Calculated properties

r²SCAN predicts that Li<sub>i</sub><sup>0</sup> in F5 Hg2 Rb1 (Immm) (32-atom supercell, referenced to the pure elements) has an E<sub>form</sub> of -3.2 eV.

PBEsol+SOC gives Co3 Ru2 (Immm) a magnetic moment of 0.9 Bohr magnetons per atom.

rev-vdW-DF2 gives a neutral Se vacancy (site 1 of 3) in Mo2Se3Te (R3m) (24-atom cell, from the pure elements) an E<sub>form</sub> of 3.1 eV.

LDA predicts that F<sub>i</sub><sup>0</sup> in Mg1 O2 Sn1 (Aem2) (32-atom supercell, referenced to the pure elements) (remark: doubtful: it includes the strain energy of another functional's geometry) has an E<sub>form</sub> of -2.4 eV.

r2SCAN+SOC predicts that IrBiO4 (P-1) has a DOS near E<sub>F</sub> (about ±0.4 eV) of 0.499 states/eV per atom.

r²SCAN gives NbAu2Ag (P4/mmm) a volume of 17 Å^3/atom.

vdW-DF-cx predicts that Ca5 Ir3 O8 S4 (Amm2) has a magnetic moment of 0.0 Bohr magnetons per atom.

GGA-PBEsol predicts that Ga<sub>Al</sub> (next to 6 Rh and 2 Ru) in Al6 Rh5 Ru1 (Immm) (1 out of 12) has a DOS near E<sub>F</sub> (about ±0.4 eV) of 0.180 states/eV per atom.

vdW-DF2 gives the (100) surface of SnGe2Se2Te (Cmc21) (8.7 Å film) an ionisation energy of 5.1 eV.

HSE06 gives the (110) surface of Ca4Mg (I4/m) (13.6 Å film) (remark: doubtful: it includes the strain energy of another functional's geometry) a γ<sub>surf</sub> of 0.5 J/m^2.

vdW-DF2 predicts that the As2 Ga1 In2 Sb1 (100) surface (I-4m2) (6.4 Å thick film) has an ionisation energy of 4.8 eV.

HSE06 gives He<sub>i</sub><sup>0</sup> in Cu1 O4 Se1 (C2/c) (36-atom host supercell) a calculated max. energy gap near E<sub>F</sub> of 3.887 eV, a calculated occupied-unoccupied gap of 3.887 eV, a M<sub>tot</sub> per cell of 6 μB and a largest single-site spin moment (m<sub>max</sub>) of 0.771 μB.

r2SCAN+rVV10 gives the Ni2 P2 Yb1 (100) surface (I4/mmm) (11.5 Å thick film) a γ<sub>surf</sub> of 1.8 J/m^2.

TASK gives a sheet of Bi2 Ge1 Se4 (R-3m) (2L) an electron affinity χ of 4.3 eV.

DSH predicts that Cd1 Cs2 Ge1 O2 S2 (C2) has a calculated bandgap energy of 4.0 eV.

r²SCAN gives Cd1 Cl1 O2 Sb1 (P2<sub>1</sub>/m) a min. internuclear distance of 1.989 angstrom.

LDA predicts that Ta<sub>Zr</sub> (next to 6 S) in S3 Se2 Te1 Zr3 (P3m1) (1 out of 12) has a DOS near E<sub>F</sub> (about ±0.4 eV) of 0.322 states/eV per atom.

r²SCAN gives Al4 Co5 Ti1 (P4/mmm) (remark: doubtful) a lowest q = 0 optical phonon frequency ν<sub>opt</sub> (minus sign if imaginary) of 103.7 1/cm.

r2SCAN+SOC predicts that a neutral In vacancy (next to 6 In and 8 Pd) in HfPd5In4 (P4/mmm) (40-atom cell) has a DOS near E<sub>F</sub> (about ±0.4 eV) of 0.399 states/eV per atom.

HSE06 gives Mg<sub>Si</sub> (site 3 of 3) in open-framework Si (Si24) (1 out of 60) (remark: doubtful) a calculated max. energy gap near E<sub>F</sub> of 0.819 eV and a M<sub>tot</sub> per cell of 0.000 μB. When undoped Si (orthorhombic o-Si24 (CAS zeolite type), Cmcm) is measured, the band gap is 1.3 eV (quasidirect, approximate).

mBEEF predicts that Pt<sub>Ag</sub> in delafossite AgAlO<sub>2</sub> (R-3m) (1 out of 7) (remark: doubtful: it includes the strain energy of another functional's geometry) has a substitutional energy of 1.0 eV.

GGA-PBEsol gives a (11-20) film of As2 Cr1 La1 (about 8 Å thick, orientation given in the ordered crystal's axes, with praseodymium in place of the outermost lanthanum) a magnetic moment of 1.0 Bohr magnetons per atom.

vdW-DF-C09 gives C1 N2 Zr4 (Imma) (remark: doubtful: it includes the strain energy of another functional's geometry) an energy of mixing ΔE<sub>mix</sub> (reference states: Zr<sub>4</sub>N<sub>3</sub> and Zr<sub>4</sub>C<sub>3</sub>, both in space group Cmmm) of -16.50 meV per atom.

r²SCAN gives Sn<sub>Sb</sub><sup>0</sup> in a sheet of Bi1 Sb1 Sn1 Te4 (28-atom host supercell) a M<sub>tot</sub> per cell of 1 μB and a largest single-site spin moment (m<sub>max</sub>) of 0.114 μB.